* amorphous InGaZnO4 surface with 6.9 OH groups per nm², band of the bend of OH bonded to Ga and In (mixed with the Si-O stretch of O bonded to Ga and Si; one mode per cell) at the reacting site after the step O-H* + O-SiH3* → (O)2SiH2* + H2 (earlier: SiH3(NiPr2) binds at O-H and loses NiPr2 as HNiPr2), cell area 1.2 nm²: rev-vdW-DF2 (remark: not checked against measurements; one small patch, and a learned potential made the glass; the product may have lower forms) infrared intensity (per cell, field normal to the surface) 0.0 km/mol
* α-cristobalite SiO2(101) with 4.9 single silanols per nm², band of the umbrella of CH3 bonded to O (2 modes per cell) at the reacting site after the step O-Hf(OMe)3* → O-HfH(OMe)2* + H2C=O (earlier: Hf(OMe)4 monomer binds at O-H and loses OMe as MeOH), 1.6 nm² cell: r2SCAN+rVV10 (remark: such values missed their lab check in r2SCAN+rVV10; the product may have lower forms) harmonic wavenumber (intensity-weighted mean) 1467 cm-1, harmonic wavenumber with D in place of H 1092 cm-1